{"formula": "Mg at the (10-12)[1-210] symmetric tilt grain boundary in hcp Ru", "case": "one solute atom per 0.69 nm²", "xc": "RPBE", "remark": "the same calculation in r2SCAN missed its lab check", "energy change on moving the solute from a substitutional site in bulk Ru to the most stable segregation site [eV]": -0.58}